Calculated properties

* C dangling bond back-bonded to three C atoms near the SiO2/diamond(111) interface, 0.9 Å into the diamond from interface 2: DFT-HSE06 (remark: one site in one model; shallow levels aren't counted) stable charge with the Fermi level at the VBM of diamond 0.00 e, stable charge with the Fermi level at the CBM of diamond -1 e